DFT results

According to r2SCAN+SOC, In-site Ti in D022 Pd₃In (substituted fraction x = 1/8) has a ΔE_sub of -0.3 eV.
According to HSE12, a (11-20) film of Ga4N3P (about 8 Å thick (on the ordered crystal's own axes)) (remark: doubtful: this k-mesh is coarse for a metal) has a VBM depth below vacuum of 5.4 eV.